Task: estimate the r²SCAN result for BaMg<sub>9</sub>Au<sub>2</sub> intermetallic [#141].
Answer: plasma frequency 3.03 eV, rms Fermi velocity ⟨v_F²⟩^(1/2) 4.17 ×10⁵ m/s, interconnect figure of merit ρλ 25.1 ×10⁻¹⁶ Ω m², ħω_p,min 2.06 eV, ω<sub>p</sub>,max 3.41 eV and ρ<sub>0λ</sub> along the best axis 20.3 ×10⁻¹⁶ Ω m²

Task: estimate the r²SCAN result for La<sub>3</sub>Rh<sub>7</sub>Zn<sub>2</sub> intermetallic [#166].
Answer: plasma frequency 1.99 eV, rms Fermi velocity ⟨v_F²⟩^(1/2) 2.46 ×10⁵ m/s, interconnect figure of merit ρλ 34.1 ×10⁻¹⁶ Ω m², ħω_p,min 1.20 eV, ω<sub>p</sub>,max 2.29 eV and ρ<sub>0λ</sub> along the best axis 26.1 ×10⁻¹⁶ Ω m²

Q: What does r²SCAN give for Rh6Ga5Ge [Cmmm]?
A: The plasma frequency is 5.28 eV, the rms Fermi velocity ⟨v_F²⟩^(1/2) is 6.45 ×10⁵ m/s, the interconnect figure of merit ρλ is 12.1 ×10⁻¹⁶ Ω m², the ħω_p,min is 4.60 eV, the ω<sub>p</sub>,max is 6.42 eV and the ρ<sub>0λ</sub> along the best axis is 7.71 ×10⁻¹⁶ Ω m².

Q: What does r²SCAN give for the lanthanum magnesium phosphide La<sub>2</sub>MgP<sub>2</sub> [#127]?
A: The plasma frequency is 1.64 eV, the rms Fermi velocity ⟨v_F²⟩^(1/2) is 4.73 ×10⁵ m/s, the interconnect figure of merit ρλ is 89.4 ×10⁻¹⁶ Ω m², the ħω_p,min is 1.62 eV, the ω<sub>p</sub>,max is 1.68 eV and the ρ<sub>0λ</sub> along the best axis is 83.2 ×10⁻¹⁶ Ω m².